{"compound": "Nb2V3W3", "space_group": "Cmmm", "method": "HSE06", "energy of formation [eV/atom]": 0.00}
{"compound": "SrSO2", "space_group": "Aea2", "method": "PBEsol", "volume [Å³/atom]": 16.0}
{"compound": "Zn3Mo2O9", "space_group": "P2_1/m", "system": "Bi_Mo center (site 2 of 2), site fraction 1/4", "method": "LDA", "remark": "doubtful: it includes the strain energy of another functional's geometry", "substitution energy [eV]": 7.73}
{"compound": "(010) NbV2C surface", "space_group": "Cmcm", "system": "4.4 Å thin film", "method": "r²SCAN+D3(BJ)-ATM", "surface energy [J/m2]": 3.26}
{"compound": "ordered Ta0.5Nb0.5N", "space_group": "P321", "system": "Va_N⁰ center (next to 3 Nb and 2 Ta), 36-atom supercell", "method": "r2SCAN", "mean outward shift of the defect site's first shell of neighbours [Å]": -0.012, "largest shift of a host atom [Å]": 0.066}
{"compound": "2H-SnS2", "space_group": "P-3m1", "system": "Re substituting for Sn, 1 in 9", "method": "LDA", "remark": "doubtful: the moment doesn't fit the electron count, so bands are partly filled on this k-mesh", "net spin moment of the cell [μB]": 1.386, "largest spin moment on one atom [μB]": 0.689}
{"compound": "InCrO3", "space_group": "R-3", "method": "mBEEF", "remark": "doubtful: it includes the strain energy of another functional's geometry", "energy of formation [eV/atom]": -2.06}
{"compound": "(11-20) 6R-CaSi2 surface", "system": "5.8 Å thin film", "method": "PBEsol", "work function [eV]": 3.66}
{"compound": "Ti5MoCu2", "space_group": "I4/mmm", "method": "HSE06", "remark": "doubtful: it includes the strain energy of another functional's geometry", "energy of formation [eV/atom]": 0.02}
{"compound": "NbTi2SiC4", "space_group": "P3m1", "system": "Ge substituting for C (next to 3 Si and 1 Ti), 1 in 16", "method": "HSE06", "remark": "doubtful: it includes the strain energy of another functional's geometry", "substitution energy [eV]": 1.59}
{"compound": "CsC2O2", "space_group": "C2/m", "system": "H_i⁰ center, 40 atoms per supercell, pure elements as reference", "method": "HSE06", "remark": "doubtful: it relaxed to a cell whose proportions differ from the given one's by over 8%", "defect formation energy [eV]": 1.64}
{"compound": "BaAgBi", "space_group": "P-6m2", "method": "HSE06", "density of states within about 0.2 eV of the Fermi level [states/eV per atom]": 0.020}